First-principles data

Formula  Symmetry  System  Functional  Remark  Result
tetragonal Ni3VSe4  P-42m  under biaxial strain of +2% in the (001) plane  DFT (r2SCAN)  -  cell length a 5.417 Å; cell length c 5.368 Å; mass density 5.723 g cm⁻³; average nearest-neighbor distance 2.350 Å; min. Se–1NN distance 2.347 Å; maximum distance from Se to its first-shell neighbors 2.365 Å
rhombohedral Ni3Co6MoTi2  R3m  -  EAM (force field)  -  C44 37.05 GPa; Poisson's ratio from the Hill-averaged bulk and shear moduli 0.382; polycrystalline longitudinal sound velocity 4.911 km/s; polycrystalline shear wave velocity 2.144 km/s; Debye characteristic temperature from elastic data 311.6 K
monoclinic WAs2  C2/m  -  DFT-PBEsol  -  atomic volume 16.7 Å^3/atom
rhombohedral ordered Cs0.25Rb0.75GdSe2  R-3m  -  DFT-PBEsol  -  computed energy band gap 1.33 eV
orthorhombic AlSeCl  Pmmn  under 1 GPa pressure  r2SCAN+D3(BJ)  -  computed lowest direct band-gap energy E_dir 1.828 eV
cubic Co4RhNb  F-43m  magnetic configuration: parallel  MS-PBEl  -  electronic density of states near the Fermi level (within about 0.2 eV) 0.994 states/eV per atom; spin polarisation of the electronic states near the Fermi level -57.39 %; largest on-site spin moment 1.669 μ_B
trigonal ordered In0.25Al0.75Sb0.625As0.375  P3m1  under biaxial strain of -1% in the (0001) plane  DFT-PBEsol  -  optical reflectivity at a wavelength of 589 nm 39.85 %; refractive index n (λ = 589 nm) 4.377; k (589 nm) 0.441; refractive index n (λ = 193 nm) 0.922; k (193 nm) 2.310
trigonal Pd2TiO6  P-31m  -  mBEEF  -  atomic volume 10.4 Å^3/atom
orthorhombic Al8Pt2Rh3Ir3  Fmm2  57% unlike-species pairs, Fmm2 ordering  DFT-PBEsol  -  formation energy from the elements -0.99 eV atom⁻¹
cubic RuLaNaH6  F-43m  -  hybrid DFT (HSE06)  doubtful: it includes the strain energy of another functional's geometry  formation energy from the elements -0.64 eV atom⁻¹
tetragonal Ga12AuPtSr2  I4/mmm  +3% equibiaxial strain in (100), other strain components zero  HISS  -  computed energy band gap 0.00 eV
3R-Lu2CCl2  -  under 3 GPa pressure  HSE06+D3  -  relative volume change -6.874 %
orthorhombic Al2InB2Sb4As  Imm2  -  DFT (r2SCAN)  -  average electron effective mass 0.19 m_0
Zn5CdB2P2O14  P1  -  HSEsol  -  computed lowest direct band-gap energy E_dir 4.929 eV
Ti4AlC2Se  P-6m2  on the lattice of Hf4AlC2Se  GAM  -  electronic density of states near the Fermi level (within about 0.2 eV) 0.326 states/eV per atom
Na2Hg2CaBi2  R-3m  -  DFT (r2SCAN)  -  cell length a 5.227 Å; cell length c 26.66 Å; mass density 7.150 g cm⁻³; average nearest-neighbor distance 3.195 Å; min. Bi–1NN distance 3.104 Å; maximum distance from Bi to its first-shell neighbors 3.650 Å